First-principles data

With r²SCAN, we obtain for a Zn atom (bonded to 4 O at 1.92 to 2.08 Å) in amorphous InGaZnO$_{4}$ (undefected host, quenched structure no. 3) (remark: such values missed their lab check; a learned potential made the glass) a ⁶⁷Zn quadrupole coupling constant (C_Q) of 24.6 MHz and an asymmetry parameter of the nuclear quadrupole interaction of 0.33.
Calculations on the aluminum–molybdenum neutral-atom pair in isolation (molybdenum projectile, aluminum target at rest, energies in the laboratory system, classical scattering by the repulsive branch of the lowest state identified) with scalar-relativistic r2SCAN (remark: not checked against measurements) yield an elastic stopping cross section at 456 eV of 583 eV Å², an elastic stopping cross section at 1367 eV of 1030 eV Å², an elastic stopping cross section at 4556 eV of 1640 eV Å² and an elastic stopping cross section at 13668 eV of 2340 eV Å².
Calculations on the gas-phase ion-pair formation e⁻ + CF2=C=CF2 → C3F3⁺ + F⁻ + e⁻ (parent molecule: tetrafluoroallene) with ωB97M-V//ωB97X-D3(BJ) (remark: not checked against measurements) yield a reaction threshold energy from thermochemistry at 0 K of 9.81 eV.
Calculations on S-substitutional N in freestanding ML 2H-WS$_{2}$ with r2SCAN+rVV10 (remark: a lower bound, as the guest's own compounds aren't counted; not checked against measurements) yield a formation energy of the neutral defect under W-rich conditions, with μ_N referenced to N$_{2}$ gas of 0.40 eV and a formation energy of the neutral defect under S-rich conditions, with μ_N referenced to N$_{2}$ gas of 1.68 eV.
Calculations on e + GaClBr → Br + GaCl+ + 2e (dissociative ionization, gas phase) with r2SCAN-D4//ωB97X-D3(BJ) (remark: not checked against measurements) yield a reaction threshold energy from thermochemistry at 0 K of 11.58 eV.
With r²SCAN, we obtain for a Zn atom (bonded to 4 O; to 5 O without the defect; 3.42 Å from the defect) at an O vacancy (charge 0; the missing O was bonded to 2 In and 2 Zn; nearest metals In at 1.4 Å, Zn at 2.1 Å, In at 2.7 Å, Zn at 3.2 Å and Zn at 3.3 Å) in amorphous In-Zn oxide (In:Zn = 1:3) (remark: such values missed their lab check; a learned potential made the glass; includes a lasting rearrangement of the glass) a ⁶⁷Zn quadrupole coupling constant (C_Q) of -14.6 MHz and an asymmetry parameter of the nuclear quadrupole interaction of 0.65.
With r²SCAN, we obtain for an O atom (bonded to 3 In and 1 Zn; 3.75 Å from the defect) at interstitial H (charge -1; as H on metal; nearest metals In at 1.7 Å, In at 2.1 Å, Zn at 2.9 Å, Ga at 3.0 Å and In at 3.1 Å) in amorphous InGaZnO_x (In/Ga/Zn molar ratio 4/2/3) (remark: not checked against measurements; a learned potential made the glass; usually not the lowest form at this charge; without the cell's charged background, about 0.2 eV higher per unit of positive charge; with the core hole its sign may differ) an initial-state chemical shift of the O 1s binding energy from its mean in the defect-free film of -0.37 eV and an O 1s BE shift (initial state only, same atom, defective minus pristine) of -0.19 eV.
Calculations on the surface reaction CH$_{3}$CCHCCH$_{3}$(a) → CH$_{3}$CCHCCH$_{2}$(a) + H(a) on the Al termination of θ-CuAl$_{2}$(001) in the presence of preadsorbed O (10.9 atoms per nm²) (in-plane cell area 1.46 nm²) with r2SCAN+rVV10//rev-vdW-DF2 (remark: not checked against measurements; the surface itself rearranges; the layer rearranges into a higher form than its reference, and a lower one may exist; the layer has a lower arrangement that the search missed; may include a further rebuilding of the surface) yield a ΔE$_{rxn}$ (species adsorbed separately) of -1.23 eV.